Simulation summary

H replacing O in the TiN(001) / a-HfO2 / TiN(001) stack, 8.3 Å from the electrode's outer plane at interface 1, in the amorphous HfO2, at a site bonded to 3 Hf, 8.6×10¹³ per cm²
functional: DFT-HSE06
remark: one site in one model; includes a wider rearrangement of the stack; not checked against measurements
formation energy at the electrode's Fermi level (against H2 molecules and O2 molecules): 5.24 eV